r2SCAN on HSE06 geometries predicts that N_{O}–H_{i} in ferroelectric orthorhombic HfO2 (S = 1/2 center of charge -1 and roughly C1 symmetry, on the O site coordinated by 3 Hf at 2.10 Å on average) (remark: this charge is never the stable one; the electron may be partly the host's own) has a total hydrogen spin population of 0.01 electrons, a total hafnium spin population of 0.64 electrons, a total nitrogen spin population of 0.00 electrons and a total oxygen spin population of 0.35 electrons.